Calculated properties

* coincidence interface of Cu(111) with C-terminated 3C-SiC(-1-1-1), 13:9 coincidence cell, rotation angle 13.9°, SiC strained by -1.4% and -1.4%: RPBE (remark: the same calculation in r2SCAN missed its lab check; an idealized interface) thermodynamic work of adhesion 2.32 J/m^2
* fcc/B32 interface with Cu(111) ∥ LiAl(110), bottom-up sequence, lattice matching 10:2 (surface cells), largest strain 1.2%, in-plane rotation of close-packed rows 6° per successive crystal: RPBE (remark: the same calculation in r2SCAN missed its lab check; an idealized interface) Cu/LiAl work of adhesion, Cu lower and LiAl upper 1.80 J/m^2